a-InGaZnO4 (low density, 5.53 g/cc), O atom (neighbours In at 2.08 Å (which has 4 O), In at 2.18 Å (5 O), In at 2.28 Å (6 O), In at 2.33 Å (5 O); 2.65 Å from the defect) at an O vacancy (charge +2; the missing O was bonded to 3 In and 1 Ga; nearest metals In at 1.7 Å, Ga at 2.5 Å, In at 2.5 Å, In at 2.6 Å and Zn at 3.0 Å) by DFT-r2SCAN (remark: not checked against measurements; a learned potential made the glass; includes a lasting rearrangement of the glass; without the cell's charged background, about 0.2 eV higher per unit of positive charge; with the core hole its sign may differ) => initial-state ΔBE(O 1s) vs. the O mean in the defect-free film 0.24 eV, initial-state ΔBE(O 1s) vs. the same atom without the defect 0.40 eV